Calculated properties

(101) tetragonal FeIn2Se4 surface (I-42m), 15.4 Å thin film / DFT (LDA) / net spin moment 0.57 μB/atom
rhombohedral LiTl2TiCl6 (R-3) / DFT-PBEsol / net spin moment 0.10 μB/atom
(110) monoclinic Mn2Fe3Co2 surface (C2/m), 3.8 Å thin film / DFT (r2SCAN) / net spin moment 3.00 μB/atom
monoclinic LaPrAg2O5 (Cm) / r²SCAN+SOC / net spin moment 0.14 μB/atom
(110) tetragonal Co3Cu surface (P4/mmm), 7.0 Å thin film / hybrid DFT (HSE06) (remark: doubtful: the cells may be in different spin or electronic states, so their differences needn't come from the stated change) / net spin moment 1.46 μB/atom
(010) monoclinic FeCo3Pt surface (P2_1/m), 3.6 Å thin film / PBEsol+SOC / net spin moment 1.77 μB/atom
Fe4Pt2Pd3 (C2/m), (100) surface, 16.0 Å film / DFT (r2SCAN) / net spin moment 1.63 μB/atom
orthorhombic Co5Ag3 (Cmmm) / DFT (LDA) / net spin moment 1.02 μB/atom
(100) tetragonal CeCo2Ge2 surface (I4/mmm), 8.0 Å thin film / DFT-PBEsol (remark: doubtful) / net spin moment 0.04 μB/atom
(11-20) rhombohedral KErTe2 surface (R-3m), 4.4 Å thin film / LDA+U+SOC / net spin moment 0.71 μB/atom
tetragonal Np2AsP (P4/mmm) / LDA+SOC / net spin moment 1.63 μB/atom
MnAl (P4/mmm), (101) surface, 8.5 Å film / DFT (LDA) / net spin moment 1.30 μB/atom
(100) monoclinic Mn3Zn2Ga2 surface (C2/m), 13.4 Å thin film / DFT-PBEsol / net spin moment 1.13 μB/atom
Sc6RuCo (I4/mmm), (100) surface, 4.4 Å film / DFT-PBEsol / net spin moment 0.00 μB/atom
monoclinic MnAu2Ag6 (C2/m) / r²SCAN+rVV10 / net spin moment 0.49 μB/atom
ScVSb, (001) thin film, approximately 13 Å thick, indexed in the ordered unit cell, with Hf on the outermost Sc sites / AM05 / net spin moment 0.05 μB/atom
rhombohedral Mn3Cr5Fe3Si5 (R3m) / DFT-PBEsol (remark: doubtful) / net spin moment 0.01 μB/atom
tetragonal Fe3Co3Pd (I4mm) / DFT (r2SCAN) / net spin moment 2.04 μB/atom
rhombohedral Pu2Zn3Pd (R-3m) / hybrid DFT (HSE06) (remark: not the ground state) / net spin moment 1.80 μB/atom
SrFe2ZrO6 (Pmn21), (110) surface, 8.8 Å film / optPBE-vdW (remark: not the ground state) / net spin moment 0.80 μB/atom
(11-20) trigonal Ru2CoNi3 surface (P3m1), 3.9 Å thin film / PBEsol+SOC / net spin moment 0.56 μB/atom
RhCo (P4mm) / DFT (r2SCAN) / net spin moment 1.36 μB/atom
tetragonal Mo4AlS8 (I-4m2) / DFT (LDA) / net spin moment 0.00 μB/atom
TaFePt2 (I4/mmm) / HISS / net spin moment 0.71 μB/atom
MnPt3 (P63/mmc), (0001) surface, 4.5 Å film / DFT (r2SCAN) / net spin moment 1.30 μB/atom
MgCoO3 (R-3), (0001) surface, 4.5 Å film / optPBE-vdW / net spin moment 0.20 μB/atom
(010) orthorhombic Fe2C surface (Pbcm), 4.9 Å thin film / hybrid DFT (HSE06) / net spin moment 1.59 μB/atom
cubic Rb2ReCl6 (Fm-3m) / HSEsol (remark: not the ground state) / net spin moment 0.33 μB/atom
hexagonal CsVCl3 (P6_3/mmc) / DFT-PBEsol (remark: not the ground state) / net spin moment 0.48 μB/atom
MnFe2PtNi2 (P4mm) / DFT-PBEsol (remark: not the ground state) / net spin moment 1.74 μB/atom
rhombohedral CrSb3S8 (R-3m), isolated sheet, 1L / rVV10 / net spin moment 0.10 μB/atom
monoclinic MgMnF4 (C2/c) / DFT-PBEsol / net spin moment 0.83 μB/atom